Computed values

Compound; Symmetry; System; Functional; Remark; Result
zircon (ZrSiO₄); -; Hfᵢ diffusion, path: the lowest for long-range travel along one line, charge +4; DFT-PBEsol; not checked against measurements; "Em 1.01 eV; migration volume (positive if pressure raises the barrier) 2.5 Å^3; strain derivative of the migration barrier for biaxial strain in the (001) plane (tensile positive) -300 meV/%; strain coefficient of the migration energy under uniaxial tension along [100] -142 meV/%"
gas-phase abstraction Sb(N(CH₃)₂)3 + O → Sb(CH₃NCH₂)(N(CH₃)₂)2 + OH; -; -; PW6B95-D3(BJ)//ωB97X-D3(BJ); "the same calculation in ωB97M-V missed its lab check on activation energies; the saddle lies below the separated products"; ΔH‡(298 K) relative to separated reactants on the triplet surface -136.3 kJ mol⁻¹
initially bare α-MoO3(010), after replacing 7.0 O per nm² by S; -; 1.29 nm² cell; r2SCAN+rVV10; "from a provisional projection; the slab may be too thin"; "bond-averaged S-Mo ICOHP for added S atoms with Mo coordination number 1 -7.71 eV; average covalent bond order ICOBI between S and Mo for newly added S bonded to 1 Mo 1.96"
CoSi; P2₁3, no. 198; randomly distributed substitutional B on Si sites, 6.2 per 100 lattice sites, or 12% of the Si sites, begun with parallel moments; LDA on PBEsol geometries; -; "site-averaged absolute magnetic moment 0.00 Bohr magnetons; max. abs. site magnetic moment 0.07 Bohr magnetons"
ZnSe; -; Se vacancy (V_{Se}), net spin 1 μB at charge +1 and 0 μB at charge 0; HISS; "one charge is never the lowest (negative U); such values missed their lab check"; "energy released on relaxing charge state +1 from the equilibrium geometry of charge state 0 to its own 1.44 eV; energy released on relaxing charge state 0 from the equilibrium geometry of charge state +1 to its own 1.24 eV"
amorphous SiO2 with 4.1 OH per nm²; -; band of the O-H stretch of OH bonded to Si (one mode per cell) at the reacting site before the step (O)2Hf(NEtMe)2* + H2O → (O)2Hf(NEtMe)(OH)* + HNEtMe (earlier: Hf(NEtMe)4 binds at O-H and loses NEtMe as HNEtMe, then the grafted group loses NEtMe as HNEtMe to another O-H), 1.5 nm² cell; DFT-PBEsol; "not checked against measurements; one small patch, and a learned potential made the glass"; integrated IR absorption intensity per cell, polarised along the surface normal 30 km/mol
gaseous ScH(iPr); -; name: hydrido(isopropyl)scandium; ωB97M-V//ωB97X-D3(BJ); not checked against measurements; ionization energy (adiabatic) 5.60 eV
Ti₂AlC; P6₃/mmc, no. 194; Ar bound to the C vacancy, Ar next to 6 Ti; DFT-r2SCAN; -; "Ar vibrational energy ħω (lowest of three modes, frozen host lattice) 35 meV; ħω_2 of Ar in the frozen host (ω1 ≤ ω2 ≤ ω3) 38 meV; highest Ar vibrational frequency ħω in the rigid-lattice approximation 38 meV"
gaseous AuI; -; name: gold monoiodide; binary-encounter-Bethe (BEB) theory on G0W0 levels//ωB97X-D3(BJ); not checked against measurements; "total electron-impact ionization cross section at 70 eV 12.3 Å²; total electron-impact ionization cross section at 100 eV 11.6 Å²; total electron-impact ionization cross section at 200 eV 9.00 Å²; total electron-impact ionization cross section at 500 eV 5.22 Å²; total electron-impact ionization cross section at 1000 eV 3.15 Å²"
substitutional Zn on an Al site near the amorphous Al₂O₃/amorphous In₃GaZn₂O₈ interface; -; 0.3 Å into the amorphous In3GaZn2O8 from interface 1, at a site bonded to 5 O; HISS; "one site in one model; shallow levels aren't counted"; "most stable defect charge state with the Fermi energy at the amorphous In₃GaZn₂O₈ valence-band edge 1 e; q(EF = E_CBM), a-In₃GaZn₂O₈ -1 e"
outward hopping of F at the Si termination of Mo₃Si(110); -; the most weakly bound atom of an adsorbed layer of 10.3 F atoms/nm² (7 per cell), with the others left on the surface, from its most stable site up to 2.15 Å deep to that on the surface; rev-vdW-DF2; "not checked against measurements; the saddle leads to a state with another adatom moved"; "Ea (overall, without ZPE) 0.23 eV; zero-point energy (ZPE) contribution to the activation barrier -0.03 eV; kinetic prefactor (300 °C) 7.5e+12 s⁻¹"
a 6-atom Fe cluster on bare Si(100), with buckled dimers (p(2×2)); -; lowest form found, unreacted with the surface; rev-vdW-DF2; "the same calculation in r2SCAN+rVV10 missed its lab check; an atom lies within the surface; the lowest form lies wholly beneath the top layer; includes a change of depth between the clusters; the intact adatom is only metastable; a larger cell may hold a lower, longer shape; rests on an intact structure that is metastable against reacting with the surface; a cluster reacted with the surface in this method; its magnetic state differs between methods; the flat form isn't level"; dissociation energy for loss of one atom as an isolated adatom 2.43 eV
Co; P63/mmc; in shear on (0001) along [2-1-10], other stresses relaxed; DFT-PBEsol; past the first instability in PBEsol; "separation of the neighboring cobalt atoms pulled apart most when sheared to 12.2% strain 2.604 Å; separation of the neighboring cobalt atoms pulled apart most when sheared to 14% strain 2.632 Å; separation of the neighboring cobalt atoms pulled apart most when sheared to 14.9% strain 2.646 Å; separation of the neighboring cobalt atoms pulled apart most when sheared to 16.2% strain 2.669 Å; separation of the neighboring cobalt atoms pulled apart most when sheared to 17.5% strain 2.691 Å"
hydroxylated m-HfO₂(1̄11) with 2.3 terminal and 2.3 bridging OH groups per nm²; -; "band of the bend of CH bonded to two C and Ru (mixed with the C-C stretch of CH bonded to two C and Ru; the highest in wavenumber of 6 such; 2 modes per cell) at the reacting site after the step O-H* + RuCp2 → O-Ru(C5H5)* + CpH, 1.3 nm² cell"; DFT-PBEsol; "not checked against measurements; the product may have lower forms; rough, from few k-points"; in-plane IR intensity per cell (x + y) 9.0 km/mol
(202̄1) symmetric tilt boundary of hcp ruthenium with tilt axis [12̄10]; -; pulled along its normal at 0 K with the lateral lattice held, 44-site bicrystal 2.7 Å across at its narrowest with boundaries 13 Å apart, 450 eV cutoff, strain counted from the clean bicrystal's length, tension positive; RPBE; -; "axial stress at an applied strain of 0% -0.1 GPa; axial stress at an applied strain of 3% 13.4 GPa; axial stress at an applied strain of 6% 23.4 GPa; axial stress at an applied strain of 9% 30.3 GPa; axial stress at an applied strain of 12% 33.4 GPa; axial stress at an applied strain of 12.75% 32.1 GPa"
amorphous In-Ga-Zn-O (In:Ga:Zn = 2:1:2); -; "O atom (neighbours Ga at 1.84 Å (which has 4 O), In at 2.13 Å (4 O), In at 2.19 Å (6 O); 3.82 Å from the defect) at an O vacancy holding one H (charge 0; as H on metal; the missing O was bonded to 2 In and 1 Zn; nearest metals Zn at 1.8 Å, In at 2.2 Å, In at 2.3 Å, Zn at 2.9 Å and Ga at 3.5 Å)"; HSE06 on r2SCAN geometries; "not checked against measurements; a learned potential made the glass; it may ionize in a larger cell; this form is never the stable one in HSE06"; "one-third of the trace of the ¹⁷O hyperfine tensor -91.0 MHz; ¹⁷O hyperfine coupling Axx (smallest-magnitude principal value) -80.0 MHz; ¹⁷O HFC tensor principal value of intermediate magnitude -80.0 MHz; largest-magnitude principal component of the oxygen-17 hyperfine interaction -114 MHz"